According to DFT-PBE, ordered Hf0.4Zr0.6S2 (C2/m, No. 12) has a mass density of 5.290 g/cm3, an average distance from each atom to its closest neighbor of 2.567 Å, a cell length a of 12.88 Å, a cell length b of 4.591 Å, a unit-cell parameter c of 11.70 Å and a lattice angle β of the conventional cell of 120.3 degrees.
At the DFT (r2SCAN) level, spinel Y2CdS4 (biaxial ε∥ = +0.5%, (001) plane) shows a mass density of 3.891 g/cm3, an average distance from each atom to its closest neighbor of 2.620 Å, a d_min(Cd–first shell) of 2.574 Å, a longest center-to-vertex distance in the Cd coordination polyhedron of 2.574 Å and an εzz (z normal to the (001) plane) of -0.637 %. Experimentally, unstrained Y2CdS4 (spinel, Fd-3m) has a density of 3.94 g/cm³ (X-ray density).
At the DFT-PBEsol level, Ba6TiSiO10 (I-42m, No. 121) shows a mass density of 5.745 g/cm3, an average distance from each atom to its closest neighbor of 2.157 Å, a cell length a of 7.281 Å, a unit-cell parameter c of 11.56 Å and a mean Ti-site bond distance (CN = 4) of 1.804 Å.
According to DFT-PBEsol, BaInAs (P63/mmc, No. 194) has a mass density of 5.912 g/cm3, an average distance from each atom to its closest neighbor of 3.035 Å, a cell length a of 4.760 Å, a unit-cell parameter c of 9.365 Å and a mean In-site bond distance (CN = 3) of 2.748 Å.
According to DFT-PBEsol, fluorite-type cobalt disilicide (Fm-3m, No. 225) (biaxial ε∥ = +0.8%, (001) plane) has a mass density of 5.064 g/cm3, an average distance from each atom to its closest neighbor of 2.306 Å, a d_min(Co–first shell) of 2.306 Å, a longest center-to-vertex distance in the Co coordination polyhedron of 2.306 Å and an εzz (z normal to the (001) plane) of -0.930 %. When unstrained CoSi2 (cubic, Fm-3m) is measured, the density is 4.9 g/cm³ (298 K).
At the DFT-PBE level, HfNb2SnO8 (P-4m2, No. 115) shows a mass density of 7.227 g/cm3, an average distance from each atom to its closest neighbor of 2.073 Å, a cell length a of 3.545 Å, a unit-cell parameter c of 11.18 Å and a mean Nb-site bond distance (CN = 4) of 2.009 Å.
According to DFT-PBEsol, ordered Mg0.25Zn0.75S (Pm, No. 6) (Pm ordered phase, 33% dissimilar pairs) has a mass density of 3.612 g/cm3, an average distance from each atom to its closest neighbor of 2.332 Å, a cell length a of 6.274 Å, a cell length b of 3.834 Å, a unit-cell parameter c of 13.33 Å and a lattice angle β of the conventional cell of 90.03 degrees.
According to PBE+D3(BJ), MgSiSb2 (R3m) has a mass density of 4.043 g/cm3, an average distance from each atom to its closest neighbor of 2.612 Å, a cell length a of 4.378 Å, a unit-cell parameter c of 21.96 Å and a mean Mg-site bond distance (CN = 3) of 2.690 Å.
At the DFT-PBEsol level, SbTe3 (R3m, No. 160) shows a mass density of 6.994 g/cm3, an average distance from each atom to its closest neighbor of 3.086 Å, a cell length a of 4.110 Å, a unit-cell parameter c of 24.56 Å and a mean Sb-site bond distance (CN = 6) of 3.061 Å.
At the DFT-PBE level, Ge3C (P3m1) shows a mass density of 5.377 g/cm3, an average distance from each atom to its closest neighbor of 2.150 Å, a cell length a of 3.637 Å, a unit-cell parameter c of 6.199 Å and a mean C-site bond distance (CN = 4) of 2.140 Å.
According to rev-vdW-DF2, HgSn2ZnO4 (P4mm, No. 99) has a mass density of 6.889 g/cm3, an average distance from each atom to its closest neighbor of 2.160 Å, a cell length a of 3.922 Å, a unit-cell parameter c of 8.890 Å and a mean Hg-site bond distance (CN = 4) of 2.298 Å.
According to DFT-PBEsol, FeZrF6 (Fm-3m) has a mass density of 3.273 g/cm3, an average distance from each atom to its closest neighbor of 2.016 Å, a cell length a of 8.092 Å and a mean Fe-site bond distance (CN = 6) of 2.032 Å. In the lab, it shows a = 8.086 Å (ordered ReO3 type, cubic, 298 K).